TaSi2 (P6222), interstitial Pt by DFT (r2SCAN) (remark: not checked against measurements) => solution energy (against bulk Pt) 2.65 eV
amorphous Si3N4 with 4.3 NH2 and 4.3 NH per nm², reaction N-H* + MoO2Cl2 → N-MoO2Cl* + HCl at a full inhibitor layer of acetylacetone (enol) (bound by Hacac + NH2* → C5H7O2* + NH3; 3.4 per nm²), 1.16 nm² cell, gas at 10 Pa by transition-state theory on optB88-vdW//r²SCAN+rVV10 (remark: not checked against measurements; from a constrained structure, not a true saddle; its edge-sharing tetrahedra may be unusually reactive; one patch of a glass that a learned potential made; the final products' energy is unknown; the slab has a lower form; with estimated vibrations) => log10 of the net rate per site in s⁻¹, ignoring competing reactions (250 °C) -28.9, log10 of the net rate per site in s⁻¹, ignoring competing reactions (400 °C) -22.5, log10 of the net rate per site in s⁻¹, ignoring competing reactions (550 °C) -18.4
amorphous In-Ga-Zn oxide (In:Ga:Zn = 4:2:3), O atom (bonded to 2 In and 1 Ga at 1.87 to 2.09 Å), defect-free, quenched sample 4 by r²SCAN with semicore states (remark: such values missed their lab check; a learned potential made the glass) => quadrupole coupling C_Q of ¹⁷O 5.04 MHz
clean (110) face of AlAs, reaction As2(g) → As2* (adsorption of a growth species), 1.36 nm² cell by ωB97M-V//r²SCAN+rVV10 (remark: not checked against measurements) => adsorption energy (negative if bound) -1.11 eV